Calculated properties

r²SCAN+U run on SmCuO3 [R-3c, no. 167] (remark: 4f moments left out) finished: net magnetization = 0.00 μB per atom
DFT (r2SCAN) run on NiBeSi [P4/nmm, no. 129] finished: net magnetization = 0.00 μB per atom
r²SCAN+DMFT at 600 K with no U on the anions run on Ti3N3F2 [I4/mmm, no. 139], double counting: following, bands: r2scan, kelvin: 600, wavelength: 633 finished: PM-phase bandgap E_g in the DMFT calculation of optical spectra = 0.0 eV, DMFT reflectance at 633 nm = 18 %, DMFT absorption coefficient at 633 nm = 13.5 per μm, ratio of DMFT to DFT optical spectral weight up to 0.5 eV = 92 %, DMFT solar absorptance of a flat metal surface = 70 %, T_vis of a 10 nm film from DMFT = 69 %
DFT (r2SCAN) run on ZrAl3C3 [P63/mmc] finished: net magnetization = 0.00 μB per atom